Simulation summary

bare Mo(110), surface Mo atom (bonded to 10 Mo, and to C of the adsorbate; level with the adsorbate-free surface's top heavy atom; one of 5 alike) beside reacted GaMe3 (split into CH3Ga (on Mo) and 2 × CH3 (on Mo)), coverage 0.89 per nm² by r2SCAN ΔSCF on r2SCAN+rVV10 geometries (remark: its lab check passed, but had no case like this; other products may be lower) → Mo 3d5/2 BE (vs. E_F, one-point calibration to experiment) 227.74 eV, Mo 3d5/2 core-level shift with respect to the substrate line -0.15 eV, initial-state Mo 3d5/2 chemical shift referenced to the substrate signal -0.01 eV, relaxation contribution to the Mo 3d5/2 chemical shift with respect to the substrate peak -0.14 eV